Calculated properties

Formula, Symmetry, Case, Theory, Remark, Result
W2MoN3, P3m1, "Sb substituting for Mo (site 2 of 2), 1 in 8", SevenNet-0 (machine-learned potential), -, substitution energy 1.35 eV
BiNbC2, R3m, -, DFT-PBE, doubtful: it includes the strain energy of another functional's geometry, formation energy from the elements 0.70 eV atom⁻¹